Computed values

Compound	Symmetry	Case	Theory	Remark	Result
Sn3S2Se4	C2/m, #12	-	DFT (LDA)	-	bulk modulus 39 GPa
Ca2HfGeO6	Fm-3m, #225	-	DFT-PBE	doubtful	hole mass (harmonic mean over directions) 1.201 m_e
SnGe2SiO8	Cmm2, #35	neutral vacancy on the germanium sublattice (site 1 of 2), 24-atom simulation cell	DFT-PBEsol	-	mean outward shift of the defect site's first shell of neighbours 0.085 Å; largest shift of a host atom 0.161 Å
Li4Sc2TaNbS8	C2/m	-	PET-OMAD-S (machine-learned potential)	-	shear modulus (Hill average) 42.00 GPa; Young's modulus (Hill average) 103.7 GPa; highest zone-centre vibration of the computed cell 385.9 cm⁻¹